Simulation summary

PET-OMat-S (machine-learned potential) run on C5Si [P3m1], -0.75% biaxial strain in the (0001) plane finished: total energy per atom referenced to zero strain = 1.813 meV atom⁻¹, mean in-plane stress σ_∥ (positive = tensile) = -5.354 GPa
DFT-LDA run on SnVSSe3 [P3m1] finished: DOS near E_F (about ±0.2 eV) = 0.530 states/eV per atom, spin polarisation near the Fermi level = 73.65 %, maximum local spin moment = 1.172 μB
DFT (PBE) run on KScSn2O6 (potassium scandium tin oxide) [Amm2] finished: electron band mass = 0.22 m_0
DFT (PBEsol) run on LiMn2O3 [C2/c] (remark: not the ground state) finished: minimum distance from Li to its nearest neighbors = 2.085 Å, longest Li bond length in the first coordination shell = 2.173 Å
RPBE run on L12 NbCo3 [Pm-3m] finished: DOS near E_F (about ±0.2 eV) = 1.108 states/eV per atom, mean carrier speed at the Fermi energy = 2.406 10⁵ m/s
DFT (PBEsol) run on SnGe2Se3 [P-3m1], +3% biaxial strain in the (0001) plane finished: perpendicular strain ε_⊥ along the (0001) normal = -2.743 %
r2SCAN meta-GGA run on LiPbTiH6 (lithium lead titanium hydride) [F-43m] finished: DOS near E_F (about ±0.2 eV) = 0.386 states/eV per atom, maximum local spin moment = 0.558 μB
DFT (PBE) run on Bi-I finished: DOS near E_F (about ±0.4 eV) = 0.190 states/eV per atom, energy relative to the Pm-3m phase = -52.32 meV atom⁻¹
PET-OMat-S (machine-learned potential) run on ordered In0.2Ga0.8As0.4Sb0.6 [R3m] finished: VRH shear modulus G = 28.33 GPa, Hill-averaged Young's modulus = 70.84 GPa, c11 = 89.79 GPa, c12 = 29.13 GPa, c13 = 22.45 GPa, c33 = 97.64 GPa
DFT (PBE) run on L12 Pd3V (remark: not the ground state) finished: net spin moment = 0.3 μB/atom
HSE06@PBE run on Al4As3PO16 [I-4], -1.5% uniaxial strain along [001] finished: theoretical minimum direct band gap = 6.329 eV
DFT (PBE) run on GeSc2SeTe3 [Imm2] finished: theoretical VBM–CBM gap = 0.3 eV
DFT (PBE) run on Ni4Si3Ge [Pm], -3.6% biaxial strain in the (010) plane (remark: doubtful) finished: total energy per atom referenced to zero strain = 16.54 meV atom⁻¹
AM05 run on intermetallic Cd2AgAl [F-43m] finished: DOS near E_F (about ±0.2 eV) = 0.399 states/eV per atom
DFT (PBEsol) run on intermetallic TiZn [R-3m] finished: volume = 15 A^3/atom
PET-OMat-S (machine-learned potential) run on ordered Na0.5Li0.5AuGe [Imm2], +0.8% biaxial strain in the (100) plane finished: total energy per atom referenced to zero strain = 0.599 meV atom⁻¹, mean in-plane stress σ_∥ (positive = tensile) = 0.569 GPa
PET-OMAD-S+D3(BJ) (machine-learned potential) run on WSeS [Cm], -1% biaxial strain in the (001) plane finished: total energy per atom referenced to zero strain = 3.379 meV atom⁻¹, mean in-plane stress σ_∥ (positive = tensile) = -3.062 GPa
SevenNet-l3i5 (machine-learned potential) run on Ti3Sn [Pm-3m], -0.75% uniaxial strain along [001] finished: total energy per atom referenced to zero strain = 0.119 meV atom⁻¹, uniaxial stress σ (positive in tension) = -0.274 GPa
PET-MAD-S 1.6 (machine-learned potential) run on intermetallic ZrCuPb2 [P4/nmm] finished: formation energy = -0.1 eV/atom
r2SCAN meta-GGA run on ordered PbSe0.2Te0.8 [I4/mmm] finished: formation energy = -0.5 eV/atom
DFT (PBE) run on LiBiHf2O6 (lithium bismuth hafnium oxide) [C2/m] finished: cell parameter a = 10.66 Å, b lattice parameter = 5.710 Å, length of lattice vector c = 5.442 Å, theoretical density = 7.197 g/cc, mean nearest-neighbor separation = 2.032 Å, cell angle beta (conventional cell) = 111.2 degrees
r2SCAN meta-GGA run on HfTi2Mo3N6 (hafnium titanium molybdenum nitride) [P3m1], +0.8% biaxial strain in the (0001) plane finished: cell parameter a = 2.933 Å, length of lattice vector c = 16.63 Å, theoretical density = 8.658 g/cc, mean nearest-neighbor separation = 2.171 Å, minimum distance from Ti to its nearest neighbors = 2.116 Å, longest Ti bond length in the first coordination shell = 2.148 Å
r2SCAN+D3(BJ) run on ordered In0.75Ga0.25Se0.75S0.25 [P3m1] finished: hole effective mass (harmonic mean over directions) = 0.270 m_0
PET-OMAD-S (machine-learned potential) run on ScYN2 (scandium yttrium nitride) [C2/m] finished: volume = 13 A^3/atom
DFT (PBE) run on bcc Fe [Im-3m] finished: DOS near E_F (about ±0.2 eV) = 0.936 states/eV per atom, mean carrier speed at the Fermi energy = 4.138 10⁵ m/s, spin polarisation near the Fermi level = 46.72 %, maximum local spin moment = 2.176 μB; vs measured: ordered moment = 2.2 μB (bcc, for Fe, 0 K, neutron diffraction)
DFT (PBE) run on InGaPAs [P3m1], +2.25% uniaxial strain along [0001] finished: total energy per atom referenced to zero strain = 4.600 meV atom⁻¹, uniaxial stress σ (positive in tension) = 2.573 GPa
r2SCAN meta-GGA run on YSc4InN6 [Amm2], +2.4% biaxial strain in the (001) plane finished: volume = 15 A^3/atom
PBE+D3 run on ordered In1.5Al1.5N2Sb [P3m1] (remark: doubtful: it includes the strain energy of another functional's geometry) finished: formation energy = -0.6 eV/atom
MACE-MPA-0 (machine-learned potential) run on TiNb2N3 (titanium niobium nitride) [P-3m1] finished: formation energy = -1.2 eV/atom
PET-MAD-S 1.6 (machine-learned potential) run on CdGeCS [Pmm2], on the lattice of ZnGeCS finished: softest optical mode frequency at q = 0 (negative if unstable) = 86.94 1/cm
HSE06+D3(BJ) run on CdSn5O6 (cadmium tin oxide) [Cm], -0.75% uniaxial strain along [100] finished: theoretical minimum direct band gap = 1.914 eV
vdW-DF-C09 run on intermetallic Mg3ScAg4 [Im-3m] finished: theoretical VBM–CBM gap = 0.0 eV